With hybrid DFT (HSE06), we obtain for Mn_Zn in ZnInGaO4 (R3m, no. 160) (remark: this method missed its lab check on levels) an emission width at 300 K (hole capture at charge 0) of 0.74 eV.